According to HSE, ordered Sc$_{0.5}$In$_{0.25}$Ga$_{0.25}$N (No. 65) ((100) in-plane biaxial strain of +2.4%) has a computed smallest direct gap of 1.225 eV.

At the mBEEF level, ordered CsSnCl$_{2.5}$I$_{0.5}$ (No. 38) ((001)-plane biaxial strain: +2%, cell clamped out of plane) shows a computed band gap of 1.7 eV.